Calculated properties

Hg₃CuMg₅ (P-31m) by r²SCAN → heat of formation -0.17 eV per atom
AuCsI₂Br (I4/mmm) by r2SCAN+rVV10 → ρ_calc 5.79 g/cc, formation energy with respect to competing phases -1 meV/atom, cohesive energy E_c 2.69 eV per atom
Bi₂YLi₃ (P-3m1) by HSE → computed smallest direct band-gap energy E_g,dir 1.11 eV
SnGa₂SrO₆ (R-3) by a calculation of effective masses (r2SCAN on HSE06's structure, without spin-orbit coupling) → mean hole effective mass m_h* 4.09 mₑ, m*_DOS,e 0.36 mₑ, effective electron mass m_n* in the direction of lowest mass 0.33 mₑ, electron effective mass in the heaviest direction 0.45 mₑ, energy of the next band above the CBM at the same k-point, relative to the CBM 3.44 eV, valence-band DOS effective mass 20.59 mₑ
YZrSb (P4/nmm) by r2SCAN+rVV10 → heat of formation -0.97 eV per atom
BaSiN₂ (Cmce) by r2SCAN+rVV10, averaged at 300 K → mean hole effective mass m_h* 0.97 mₑ
Mn3SeS2 (P63/mmc) by r2SCAN+rVV10 → ρ_calc 4.79 g/cc, formation energy with respect to competing phases 15 meV/atom, cohesive energy E_c 4.24 eV per atom
Cs2B4O7 (Fdd2) by r²SCAN → r2SCAN electronic dielectric constant 2.46
Lu₂OH₂I₂ (R3m) by r2SCAN+D3 → average volume per atom 18.8 Å3/atom
CaBa₂Cl₆ (P-62m) by r²SCAN → r2SCAN electronic dielectric constant 3.22
CuK₂P (Cmcm) by r2SCAN+rVV10 → Brillouin figure (n⁷p²/ρv)_max 715.7 10⁻⁹ m² s/kg, pressure dependence of the mean index of refraction d⟨n⟩/dP 22.56 10⁻³ per GPa, maximum stress-optic constant C 99.1 per TPa, maximum acousto-optic figure of merit M_2 for longitudinal waves 183.42 10⁻¹⁵ s³/kg
PdSeS (P2₁2₁2₁) by r2SCAN, of the electrons alone, at long wavelengths → birefringence 1.242, optical index n 3.650